rhombohedral In5P3As2 (space group R3m) was studied in DFT-PBE, where its volume equals 27.7 Å³/atom.